Formula	Case	Method	Remark	E_elec(products) − E_elec(reactants) [eV]	ΔG_rxn (200 °C, each gas at 1 bar) [eV]	ΔG_rxn (300 °C, each gas at 1 bar) [eV]	ΔG_rxn (400 °C, each gas at 1 bar) [eV]
the reaction Ru(Me-amd)2(CO)2(g) + 10/3 O3(g) → Ru(s) + 6 CO2(g) + 4 HCN(g) + 7 H2(g)	Me-amd: N,N'-dimethylacetamidinate	rev-vdW-DF2	this method missed its lab check, putting depositions too far uphill	-17.03	-26.52	-28.17	-29.83
the reaction 5 Mo((CH3)3CN)2(N(CH3)2)2(g) + 3/2 Si2H6(g) → Mo5Si3(s) + 10 CH3C(CH2)CH3(g) + 20 HCN(g) + 59/2 H2(g)	-	optB88-vdW//rev-vdW-DF2	this method missed its lab check, putting depositions too far uphill	40.81	-2.28	-9.69	-17.15